At the rev-vdW-DF2//r2SCAN+rVV10 level, the reaction Ru(EtCp)2 → C14H17Ru* + H* (by C-H scission; Ru(EtCp)2 = bis(ethylcyclopentadienyl)ruthenium) at a full inhibitor layer of butanethiol (bound by BuSH → C4H9S* + ½ H2; 6.1 per nm²) on bare tungsten(110) (surface cell area 1.48 nm²) (remark: not checked against measurements; from a constrained structure, not a true saddle) shows a ΔE‡ relative to the separated reactants of 5.84 eV, a ΔE‡ (from the adsorbed state) of 6.24 eV and an inhibitor-induced shift in transition-state energy (inhibited minus uninhibited surface, each at its best site) of 9.29 eV.
According to ωB97M-V//r2SCAN+rVV10, the reaction [C5H7O2]* + HfCpCl3 → Cl* + [C5H7O2]Hf(C5H5)Cl2* (HfCpCl3 = trichloro(cyclopentadienyl)hafnium) at a full inhibitor layer of acetylacetone (enol) (bound by Hacac + OH* → C5H7O2* + H2O; 3.3 per nm²) on amorphous HfO2 with 6.7 OH per nm² (1.19 nm² cell) (remark: not checked against measurements; from a constrained structure, not a true saddle; one patch of a glass that a learned potential made; the true top may be higher) has a ΔE‡ relative to the separated reactants of 0.61 eV.
At the rev-vdW-DF2//r2SCAN+rVV10 level, the reaction C7H18NSi* + H2 → SiMe3(NEt2) + H* at a full inhibitor layer of (diethylamino)trimethylsilane (bound by SiMe3(NEt2) → SiC7H18N* + ½ H2; 1.9 per nm²) on bare Ru(0001) (1.57 nm² cell) (remark: r2SCAN+rVV10 missed its lab check on layers' densities and losses; the saddle covers only part of the step) shows a ΔE‡ relative to the separated reactants of 0.05 eV and a largest local barrier along the path, from an on-path minimum of 0.84 eV.
According to optB88-vdW//r2SCAN+rVV10, the reaction [C4H11Si]* + Ru(tmm)(CO)3 → [C4H11Si]Ru(tmm)(CO)2* + CO (Ru(tmm)(CO)3 = tricarbonyl(trimethylenemethane)ruthenium) at a full inhibitor layer of butylsilane (bound by SiH3(nBu) → SiC4H11* + ½ H2; 5.6 per nm²) on clean TiN(100) (surface cell area 1.78 nm²) (remark: not checked against measurements; from a constrained structure, not a true saddle; other bonds change too) has a ΔE‡ relative to the separated reactants of 6.45 eV.
At the rev-vdW-DF2//r2SCAN+rVV10 level, the reaction SiH(NMe2)3 → Si(NMe2)3* + H* (SiH(NMe2)3 = tris(dimethylamino)silane) at a full inhibitor layer of butanethiol (bound by BuSH → C4H9S* + ½ H2; 6.1 per nm²) on bare copper(111) (surface cell area 1.48 nm²) (remark: not checked against measurements; a structure isn't fully relaxed; a surface atom is drawn up, over an unknown barrier; from a constrained structure, not a true saddle; its electronic state is in doubt) shows a ΔE‡ relative to the separated reactants of 3.40 eV, a ΔE‡ (from the adsorbed state) of 3.80 eV and an inhibitor-induced shift in transition-state energy (inhibited minus uninhibited surface, each at its best site) of 3.95 eV.
According to rev-vdW-DF2//r2SCAN+rVV10, the reaction [C4H9S]* + MoO2Cl2 → Cl* + [C4H9S]MoO2Cl at a full inhibitor layer of butanethiol (bound by BuSH + OH* → C4H9S* + H2O; 5.8 per nm²) on hydroxylated hexagonal La2O3(0001), with 10.0 OH per nm² (1.20 nm² cell) (remark: not checked against measurements; from a constrained structure, not a true saddle; the constraint may raise the top; the slab has a lower form; the surface has many forms, and lower ones may exist) has a ΔE‡ relative to the separated reactants of 1.27 eV and a ΔE‡ (from the adsorbed state) of 1.51 eV.
At the ωB97M-V//r2SCAN+rVV10 level, the reaction [C6H5O]* + HfCl4 → Cl* + [C6H5O]HfCl3 at a full inhibitor layer of phenol (bound by phenol + OH* → C6H5O* + H2O; 4.1 per nm²) on a-SiO$_{2}$ (4.1 OH/nm²) (surface cell area 1.45 nm²) (remark: not checked against measurements; one patch of a glass that a learned potential made; the slab has a lower form) shows a ΔE‡ relative to the separated reactants of 1.52 eV, a ΔE‡ (from the adsorbed state) of 2.16 eV, a ΔE, separated reactants → adsorbed products of 0.06 eV and a reaction energy from the separated reactants to the separated products of 0.79 eV.
At the r2SCAN+rVV10 level, the reaction O-H* + MoO2(acac)2 → O-MoO2(acac)* + Hacac (MoO2(acac)2 = bis(acetylacetonato)dioxomolybdenum) at a full inhibitor layer of acetylacetone (enol) (bound by Hacac + OH* → C5H7O2* + H2O; 3.6 per nm²), less one molecule per cell, on amorphous Al2O3 with 7.2 OH per nm² (1.11 nm² cell) (remark: not checked against measurements; one patch of a glass that a learned potential made; the inhibitors move aside, over an unknown barrier; the slab has a lower form; the top may be a constrained point on the way into the layer) shows a ΔE‡ relative to the separated reactants of 0.04 eV.
At the r2SCAN+rVV10 level, the reaction Ru(acac)2(CO)2 → Ru(acac)2(CO)* + CO (Ru(acac)2(CO)2 = bis(acetylacetonato)dicarbonylruthenium) on a-TiO$_{2}$ (4.1 OH/nm²) (surface cell area 1.46 nm²) (remark: this method missed its lab check on barriers; one patch of a glass that a learned potential made) shows a ΔE‡ relative to the separated reactants of 0.25 eV and a largest local barrier along the path, from an on-path minimum of 1.83 eV.
At the HSE06-D3(BJ)//r2SCAN+rVV10 level, the reaction N-H* + HfCp(NMe2)3 → N-Hf(C5H5)(NMe2)2* + HNMe2 (HfCp(NMe2)3 = (cyclopentadienyl)tris(dimethylamido)hafnium) at a full inhibitor layer of octylphosphonic acid (bound by OctPO3H2 + NH2* → PC8H18O3* + NH3; 4.3 per nm²) on non-crystalline Si$_{3}$N$_{4}$ with 4.3 surface NH$_{2}$ and 4.3 surface NH per square nanometer (surface cell area 1.16 nm²) (remark: not checked against measurements; from a constrained structure, not a true saddle; its edge-sharing tetrahedra may be unusually reactive; one patch of a glass that a learned potential made; other bonds change too; the slab has a lower form) shows a ΔE‡ relative to the separated reactants of 14.18 eV, a ΔE‡ (from the adsorbed state) of 14.80 eV and an inhibitor-induced shift in transition-state energy (inhibited minus uninhibited surface, each at its best site) of 14.78 eV.
At the optB88-vdW//r2SCAN+rVV10 level, the reaction [C4H9O3P]H* + MoF6 → [C4H9O3P]MoF5* + HF at a full inhibitor layer of butylphosphonic acid (bound by BuPO3H2 → PC4H10O3* + ½ H2; 5.9 per nm²) on bare Mo(110) (1.54 nm² cell) (remark: not checked against measurements; from a constrained structure, not a true saddle; its electronic state is in doubt) shows a ΔE‡ relative to the separated reactants of 3.32 eV.